At the harmonic transition-state theory on r2SCAN+rVV10//rev-vdW-DF2 level, Al(CH3)I* → Al(CH3)* + I* on Al/Cu-terminated θ-CuAl2(101) (remark: the same calculation in rev-vdW-DF2 missed its lab check on barriers) shows a log10 of the rate constant of the forward reaction in s⁻¹ at 200 °C of 11.4, a log10 of the rate constant of the forward reaction in s⁻¹ at 300 °C of 11.6, a log10 of the rate constant of the forward reaction in s⁻¹ at 400 °C of 11.8 and a log₁₀(k_−1/s⁻¹), reverse step, per site with θ = 1 for each reacting adsorbate, T = 300 °C of 9.0.
At the harmonic transition-state theory on optB88-vdW//rev-vdW-DF2 level, the elementary step CH3CH(CH3)OH* → CH3CH(CH2)OH* + H* on Rh(111) precovered with 1.9 cyclopentadienyl groups per nm² (cell cross-section 1.57 nm^2) (remark: the same calculation in rev-vdW-DF2 missed its lab check on clean surfaces' barriers; may be too fast, as any rise to the separated fragments isn't counted) shows a log10 of the rate constant of the forward reaction in s⁻¹ at 200 °C of 5.2, a log10 of the rate constant of the forward reaction in s⁻¹ at 300 °C of 6.4 and a log10 of the rate constant of the forward reaction in s⁻¹ at 400 °C of 7.3.
According to harmonic transition-state theory on r2SCAN+rVV10//rev-vdW-DF2, dissociation of adsorbed CH2NH into CHNH* and H* on Al-terminated NiAl(100) (remark: the same calculation in rev-vdW-DF2 missed its lab check on barriers) has a log10 of the rate constant of the forward reaction in s⁻¹ at 200 °C of 5.9, a log10 of the rate constant of the forward reaction in s⁻¹ at 300 °C of 7.2, a log10 of the rate constant of the forward reaction in s⁻¹ at 400 °C of 8.2, a log₁₀(k_−1/s⁻¹), reverse step, per site with θ = 1 for each reacting adsorbate, T = 300 °C of 3.9 and a log₁₀ of the surface reaction probability per collision from the gas phase at 300 °C of 0.0.
According to harmonic transition-state theory on rev-vdW-DF2, the reaction Ru(C2H5)Cp(CO)* → Ru(C2H5)(CO)* + (Cp)* on Ru(10-15) (remark: this method missed its lab check on barriers; an adsorbate's ring lies on the surface, and has nearly left its metal; the barrier may be too low, as DFT didn't follow the whole path; the barrier may be far too high, as the path may not begin at the reactant's lowest pose) has a log10 of the rate constant of the forward reaction in s⁻¹ at 200 °C of 7.9, a log10 of the rate constant of the forward reaction in s⁻¹ at 300 °C of 8.8 and a log10 of the rate constant of the forward reaction in s⁻¹ at 400 °C of 9.4.
At the harmonic transition-state theory on optB88-vdW//rev-vdW-DF2 level, *CCHCHO → *CCHCO + *H over Pt(111) (remark: the same calculation in rev-vdW-DF2 missed its lab check on barriers) shows a log10 of the rate constant of the forward reaction in s⁻¹ at 200 °C of 8.0, a log10 of the rate constant of the forward reaction in s⁻¹ at 300 °C of 9.0, a log10 of the rate constant of the forward reaction in s⁻¹ at 400 °C of 9.7 and a log₁₀(k_−1/s⁻¹), reverse step, per site with θ = 1 for each reacting adsorbate, T = 300 °C of 5.1.
According to harmonic transition-state theory on r2SCAN+rVV10//rev-vdW-DF2, the reaction AlH(CH3)2* → AlH(CH3)* + CH3* on Al/Ru-terminated RuAl(110) (remark: the same calculation in rev-vdW-DF2 missed its lab check on barriers; it probably has a faster way to split; the saddle is mainly another motion than the bond's breaking; the slab's lower magnetic state isn't used) has a log10 of the rate constant of the forward reaction in s⁻¹ at 200 °C of 12.0, a log10 of the rate constant of the forward reaction in s⁻¹ at 300 °C of 12.2, a log10 of the rate constant of the forward reaction in s⁻¹ at 400 °C of 12.2, a log₁₀(k_−1/s⁻¹), reverse step, per site with θ = 1 for each reacting adsorbate, T = 300 °C of 7.8 and a log₁₀ of the surface reaction probability per collision from the gas phase at 300 °C of 0.0.
According to harmonic transition-state theory on rev-vdW-DF2, dissociation of adsorbed Mo((CH3)3CN)2(N(CH3)2)2 into Mo((CH3)3CN)2(N(CH3)2) and N(CH3)2, both adsorbed, on molybdenum (321) precovered by 5.4 Al atoms per square nanometre (cell cross-section 1.67 nm^2) (remark: this method missed its lab check on clean surfaces' barriers; may be too fast, as any rise to the separated fragments isn't counted) has a log10 of the rate constant of the forward reaction in s⁻¹ at 200 °C of 12.6, a log10 of the rate constant of the forward reaction in s⁻¹ at 300 °C of 12.7, a log10 of the rate constant of the forward reaction in s⁻¹ at 400 °C of 12.9 and a log₁₀ of the surface reaction probability per collision from the gas phase at 300 °C of 0.0.
At the harmonic transition-state theory on optB88-vdW//rev-vdW-DF2 level, the H2* + Cl* → HCl* + H* step on the Si-terminated (110) facet of Mo5Si3 (remark: the same calculation in rev-vdW-DF2 missed its lab check on barriers) shows a lg(kf/s⁻¹) at 200 °C, site-normalised, unit coverages of -5.1, a lg(kf/s⁻¹) at 300 °C, site-normalised, unit coverages of -2.6, a lg(kf/s⁻¹) at 400 °C, site-normalised, unit coverages of -0.8 and a log₁₀(k_−1/s⁻¹), reverse step, per site with θ = 1 for each reacting adsorbate, T = 300 °C of 7.4.
At the harmonic transition-state theory on r2SCAN+rVV10//rev-vdW-DF2 level, the decomposition of surface-bound Co(CH2CHCH2)(CO)3 to surface-bound Co(CH2CHCH)(CO)3 and H on Si-terminated CoSi2(111) bearing an H precoverage of 8.1 per nm² (cell cross-section 1.49 nm^2) (remark: the same calculation in rev-vdW-DF2 missed its lab check on clean surfaces' barriers; the layer has a lower arrangement that the search missed; the barrier may be far too high, as the path may not begin at the reactant's lowest pose; may be too fast, as any rise to the separated fragments isn't counted) shows a log10 of the rate constant of the forward reaction in s⁻¹ at 200 °C of 7.0, a log10 of the rate constant of the forward reaction in s⁻¹ at 300 °C of 8.2 and a log10 of the rate constant of the forward reaction in s⁻¹ at 400 °C of 9.1.
At the harmonic transition-state theory on r2SCAN+rVV10//rev-vdW-DF2 level, the reaction Ni(dmap)2* + H* → Ni(dmap)* + Hdmap* on Ni/Si-terminated NiSi(111) (Hdmap: 1-dimethylamino-2-propanol, dmap: 1-dimethylamino-2-propoxide) (remark: the same calculation in rev-vdW-DF2 missed its lab check on barriers; the saddle is only one stage's, and another may be higher; the barrier may be far too high, as the path may not begin at the reactant's lowest pose; DFT didn't follow the whole path) shows a lg(kf/s⁻¹) at 200 °C, site-normalised, unit coverages of -24.5, a lg(kf/s⁻¹) at 300 °C, site-normalised, unit coverages of -18.0 and a lg(kf/s⁻¹) at 400 °C, site-normalised, unit coverages of -13.5.
According to harmonic transition-state theory on RPBE//rev-vdW-DF2, the cleavage of CH3CHCH2* into CH3CCH2* and H* on Al/Cu-terminated η2-CuAl(001) (setting with b shortest and a longest) has a log10 of the rate constant of the forward reaction in s⁻¹ at 200 °C of 0.9, a log10 of the rate constant of the forward reaction in s⁻¹ at 300 °C of 3.1, a log10 of the rate constant of the forward reaction in s⁻¹ at 400 °C of 4.6, a log₁₀(k_−1/s⁻¹), reverse step, per site with θ = 1 for each reacting adsorbate, T = 300 °C of 8.2 and a log₁₀ of the surface reaction probability per collision from the gas phase at 300 °C of -9.9.
According to harmonic transition-state theory on r2SCAN+rVV10//rev-vdW-DF2, the reaction Al(CH3O)Cl* → Al(CH3O)* + Cl* on Al-terminated D023-ZrAl3(110) (remark: the same calculation in rev-vdW-DF2 missed its lab check on barriers) has a log10 of the rate constant of the forward reaction in s⁻¹ at 200 °C of 4.2, a log10 of the rate constant of the forward reaction in s⁻¹ at 300 °C of 5.6, a log10 of the rate constant of the forward reaction in s⁻¹ at 400 °C of 6.6 and a log₁₀(k_−1/s⁻¹), reverse step, per site with θ = 1 for each reacting adsorbate, T = 300 °C of 10.3.
According to harmonic transition-state theory on RPBE//rev-vdW-DF2, the reaction cyclo[CCHCHCHCH]* → CHCHCHCHC* on Si-terminated HfSi(210) (axes b < c < a) (remark: a much lower path may exist) has a log10 of the rate constant of the forward reaction in s⁻¹ at 200 °C of -6.1, a log10 of the rate constant of the forward reaction in s⁻¹ at 300 °C of -2.7, a log10 of the rate constant of the forward reaction in s⁻¹ at 400 °C of -0.3 and a log10 of the reverse rate constant in s⁻¹ at 300 °C of 0.9.
At the harmonic transition-state theory on RPBE//rev-vdW-DF2 level, Br elimination from adsorbed SiBrCl2 to adsorbed SiCl2 on Si-terminated ZrSi2(021) (lattice axes c < a < b) shows a log10 of the rate constant of the forward reaction in s⁻¹ at 200 °C of 7.7, a log10 of the rate constant of the forward reaction in s⁻¹ at 300 °C of 8.6, a log10 of the rate constant of the forward reaction in s⁻¹ at 400 °C of 9.2 and a log₁₀(k_−1/s⁻¹), reverse step, per site with θ = 1 for each reacting adsorbate, T = 300 °C of 2.0.
According to harmonic transition-state theory on optB88-vdW//rev-vdW-DF2, the reaction AlH(CH3)2* → Al(CH3)2* + H* on Al-terminated Al3Ta(110) precovered with 17.2 Al per nm² (1.4 nm² cell) (remark: the same calculation in rev-vdW-DF2 missed its lab check on clean surfaces' barriers) has a log10 of the rate constant of the forward reaction in s⁻¹ at 200 °C of 7.9, a log10 of the rate constant of the forward reaction in s⁻¹ at 300 °C of 8.7, a log10 of the rate constant of the forward reaction in s⁻¹ at 400 °C of 9.2, a log₁₀(k_−1/s⁻¹), reverse step, per site with θ = 1 for each reacting adsorbate, T = 300 °C of 10.3 and a log₁₀ of the surface reaction probability per collision from the gas phase at 300 °C of 0.0.
At the harmonic transition-state theory on optB88-vdW//rev-vdW-DF2 level, the splitting of surface-bound Mo(NH3)I2 into surface-bound Mo(NH2)I2 and one hydrogen adatom on the (001) face of beta-Mo2N terminated by molybdenum and nitrogen (remark: the same calculation in rev-vdW-DF2 missed its lab check on barriers; the barrier may be too low, as DFT didn't follow the whole path) shows a log10 of the rate constant of the forward reaction in s⁻¹ at 200 °C of 3.0, a log10 of the rate constant of the forward reaction in s⁻¹ at 300 °C of 4.8 and a log10 of the rate constant of the forward reaction in s⁻¹ at 400 °C of 6.0.
According to harmonic transition-state theory on r2SCAN+rVV10//rev-vdW-DF2, *CH2CHCCH → *CHCHCCH + *H over Ir(100) (remark: the same calculation in rev-vdW-DF2 missed its lab check on barriers) has a log10 of the rate constant of the forward reaction in s⁻¹ at 200 °C of 11.6, a log10 of the rate constant of the forward reaction in s⁻¹ at 300 °C of 11.9, a log10 of the rate constant of the forward reaction in s⁻¹ at 400 °C of 12.1, a log₁₀(k_−1/s⁻¹), reverse step, per site with θ = 1 for each reacting adsorbate, T = 300 °C of 7.2 and a log₁₀ of the surface reaction probability per collision from the gas phase at 300 °C of 0.0.
According to harmonic transition-state theory on RPBE//rev-vdW-DF2, SiH2I2* → SiHI2* + H* on CsCl-type RuSi(110), Ru/Si termination, 3.1 PF3 per nm² precoverage (cell cross-section 0.97 nm^2) (remark: it may split as it lands; the reactant is unbound in this method, so this means little) has a log10 of the rate constant of the forward reaction in s⁻¹ at 200 °C of 12.0, a log10 of the rate constant of the forward reaction in s⁻¹ at 300 °C of 12.2 and a log10 of the rate constant of the forward reaction in s⁻¹ at 400 °C of 12.3.
At the harmonic transition-state theory on r2SCAN+rVV10//rev-vdW-DF2 level, the reaction H2* → 2 H* on Si-terminated tetragonal WSi2(112) precovered with 12.1 Si per nm² (1.24 nm² cell) (remark: the same calculation in rev-vdW-DF2 missed its lab check on clean surfaces' barriers; the surface itself rearranges) shows a log10 of the rate constant of the forward reaction in s⁻¹ at 200 °C of 0.3, a log10 of the rate constant of the forward reaction in s⁻¹ at 300 °C of 2.0, a log10 of the rate constant of the forward reaction in s⁻¹ at 400 °C of 3.1, a log₁₀(k_−1/s⁻¹), reverse step, per site with θ = 1 for each reacting adsorbate, T = 300 °C of -1.6 and a log₁₀ of the surface reaction probability per collision from the gas phase at 300 °C of -9.6.
According to harmonic transition-state theory on r2SCAN+rVV10//rev-vdW-DF2, the reaction HfCpCl2* → HfCl2* + (Cp)* on Hf/N-terminated HfN(100) (remark: the same calculation in rev-vdW-DF2 missed its lab check on barriers; a much lower path may exist; DFT didn't follow the whole path) has a log10 of the rate constant of the forward reaction in s⁻¹ at 200 °C of -1.3, a log10 of the rate constant of the forward reaction in s⁻¹ at 300 °C of 1.2, a log10 of the rate constant of the forward reaction in s⁻¹ at 400 °C of 2.9 and a log₁₀(k_−1/s⁻¹), reverse step, per site with θ = 1 for each reacting adsorbate, T = 300 °C of 2.9.
At the harmonic transition-state theory on RPBE//rev-vdW-DF2 level, the reaction C2* → 2 C* on Al/Co-terminated CoAl(110) precovered with 6.6 AlCl per nm² (cell cross-section 0.91 nm^2) shows a log10 of the rate constant of the forward reaction in s⁻¹ at 200 °C of -13.4, a log10 of the rate constant of the forward reaction in s⁻¹ at 300 °C of -8.9, a log10 of the rate constant of the forward reaction in s⁻¹ at 400 °C of -5.6 and a log₁₀(k_−1/s⁻¹), reverse step, per site with θ = 1 for each reacting adsorbate, T = 300 °C of -7.6.
According to harmonic transition-state theory on RPBE//rev-vdW-DF2, SiBr2Cl* → SiBrCl* + Br* on the Si/Ti-terminated C54-TiSi2(131) surface (lattice parameters a < b < c) (remark: the saddle is mainly another motion than the bond's breaking; further bonds break past the saddle) has a log10 of the rate constant of the forward reaction in s⁻¹ at 200 °C of 7.7, a log10 of the rate constant of the forward reaction in s⁻¹ at 300 °C of 8.5, a log10 of the rate constant of the forward reaction in s⁻¹ at 400 °C of 9.0 and a log₁₀(k_−1/s⁻¹), reverse step, per site with θ = 1 for each reacting adsorbate, T = 300 °C of -1.5.
According to harmonic transition-state theory on optB88-vdW//rev-vdW-DF2, the reaction SiH3Cl* → SiH2Cl* + H* on Si-terminated NbSi2(10-12) precovered with 9.1 Cl per nm² (1.53 nm² cell) (remark: the same calculation in rev-vdW-DF2 missed its lab check on clean surfaces' barriers; the surface itself rearranges; the layer rearranges into a lower form than its reference; an adsorbed state may be short-lived; the layer has a lower arrangement that the search missed; counts from the reactant's rearranged layer; the top may be too high, as its layer is in a higher form than the reactant's; the search may have missed a lower arrangement of the layer; may include a further rebuilding of the surface; the barrier may be far too high, as the top wasn't joined to the reactant; no saddle, as the path falls straight to the products) has a log10 of the rate constant of the forward reaction in s⁻¹ at 200 °C of 2.3, a log10 of the rate constant of the forward reaction in s⁻¹ at 300 °C of 3.6 and a log10 of the rate constant of the forward reaction in s⁻¹ at 400 °C of 4.5.
At the harmonic transition-state theory on RPBE//rev-vdW-DF2 level, the reaction AlH(CH3)2* → Al(CH3)2* + H* on Al-terminated γ-TiAl(110) precovered with 7.3 I per nm² (cell cross-section 1.37 nm^2) (remark: the surface itself rearranges; the layer rearranges into a lower form than its reference; an adsorbed state may be short-lived; the layer has a lower arrangement that the search missed; counts from the reactant's rearranged layer; the search may have missed a lower arrangement of the layer; may include a further rebuilding of the surface; the barrier may be too low, as DFT didn't follow the whole path) shows a log10 of the rate constant of the forward reaction in s⁻¹ at 200 °C of 9.0, a log10 of the rate constant of the forward reaction in s⁻¹ at 300 °C of 9.6, a log10 of the rate constant of the forward reaction in s⁻¹ at 400 °C of 10.0 and a log₁₀(k_−1/s⁻¹), reverse step, per site with θ = 1 for each reacting adsorbate, T = 300 °C of 1.2.